Calculated properties

TbNi2P2 (space group I4/mmm), (100) surface, 5.7 Å film by PBEsol+SOC => density of states within about 0.2 eV of the Fermi energy 1.960 states/eV per atom, largest single-site spin moment (m_max) 5.735 μB, largest single-atom μ_orb (magnitude) 1.890 μB
HfSeH2 (space group #166), 2D sheet, thickness of 2 layers by rVV10 => average electron effective mass 0.68 m0